According to HSE06, interstitial H in amorphous In-Zn oxide (In:Zn = 5:1) (Fermi level at the conduction band minimum, against ½H2) (remark: a learned potential made the glass; the activation energy is too high, to judge by measurements; some of HISS's saddles weren't converged) has a standard deviation over samples of the lowest formation energy plus long-range migration barrier, charge +1 of 0.08 eV.